Computed values

HSE06 on r2SCAN+rVV10 geometries predicts that the polar Pca2₁ phase of ZrO2 with 3.12 cat.% La and Cl on 1.56% of anion sites (0 GPa, one Zr31LaO63Cl quasirandom supercell, spatially uniform +P to −P switching, tetragonal pathway) has a calculated band gap E_g (at the transition state) of 5.57 eV.
RPBE on r2SCAN+rVV10 geometries predicts that single Nb atom on S-deficient freestanding monolayer 1T-HfS2, with a closest pair of S atoms removed from the top and bottom surfaces (remark: not checked against measurements) has a ΔE‡ for passage through the sheet, relative to the landing site of 2.11 eV.